Q: What does transition-state theory on ωB97M-V//r²SCAN+rVV10 give for the reaction Cl* + H* → HCl(g) (recombinative desorption; both atoms leave one Si atom) with both atoms from the first of two neighbouring top atoms that aren't dimerised (SiH-Cl and SiH-H) on otherwise H-covered 2×1 Si(001) under an in-plane strain of −1.5% (2.29 nm² supercell) (remark: r2SCAN+rVV10 missed its lab check on barriers)?
A: The log10 of the rate constant of crossing the barrier in s⁻¹ (400 °C) is -7.5, the log10 of the rate constant of crossing the barrier in s⁻¹ (600 °C) is -2.6, the log10 of the rate constant of crossing the barrier in s⁻¹ (800 °C) is 0.5 and the log10 of the rate constant of crossing the barrier in s⁻¹ (1000 °C) is 2.7.